the rhenium silicide Re$_{3}$Si (R$\bar{3}$c, no. 167) was studied in r²SCAN, where its mass per unit volume equals 16.54 g/cm^3, its energy of cohesion equals 6.73 eV atom⁻¹ and its total DOS at the Fermi energy equals 0.595 per eV per atom.

Within r2SCAN+rVV10, SnPb$_{3}$AuKRbCs (P2$_{1}$/m, no. 11) is found to have a calculated energy gap of 0.71 eV.

Within r²SCAN, GeRuSiO$_{6}$ (P1, no. 1) is found to have a formation energy of -1.94 eV atom⁻¹.

Within HSE, Al$_{4}$NiLa$_{6}$SiO$_{18}$ (I4/mmm, no. 139) is found to have a largest atom-resolved magnetic moment of 1.70 μ_B, a saturation magnetization of 0.00 T and an energy of the lowest non-ferromagnetic order relative to the ferromagnetic state of -5 meV per magnetic atom.

Within AFQMC on cohesion (against r2SCAN), SrZrO3 (Imma) is found to have an auxiliary-field quantum Monte Carlo correction to the cohesive energy of 0.05 eV atom⁻¹.

Th$_{2}$COTe (Cccm, no. 66) was studied in r2SCAN+rVV10, where its formation energy equals -2.04 eV atom⁻¹.

FeTiO$_{3}$ (iron(II) titanate) (Cc, no. 9) was studied in r2SCAN+U, where its largest atom-resolved magnetic moment equals 3.40 μ_B, its saturation magnetization equals 0.00 T and its energy of the lowest non-ferromagnetic order relative to the ferromagnetic state equals -23 meV per magnetic atom. Experimentally, FeTiO3 (R-3) has an ordered moment of 4 μB (for Fe, approximate, neutron diffraction).

Within r2SCAN+D4, the (01-1) surface of La4SbO4I (P-1) is found to have a surface energy per unit area of 0.75 J m-2.